Crystal & Symmetry & Method & Calculated min. direct gap [eV] \\
\hline
InZnCuF$_{6}$ & R3, no. 146 & r2SCAN & 0.32 \\